Computed values

Task: estimate the DFT (r2SCAN) result for LuAlNb2O8 (Cm).
Answer: minimum optical phonon frequency ω_min at the Γ point (imaginary modes negative) 86.36 cm^-1, mean clamped-ion dielectric constant 4.027 and mean long-wavelength refractive index 2.007

Q: What does DFT-PBEsol give for Ti4V4C3N (I4mm)?
A: The minimum optical phonon frequency ω_min at the Γ point (imaginary modes negative) is 144.6 cm^-1.